DFT (r2SCAN) run on TaCo₃Si₅ in Imm2, No. 44 finished: formation energy per atom = -0.38 eV per atom
AM05 run on Sc2Cu in I4/mmm finished: formation energy per atom = -0.13 eV per atom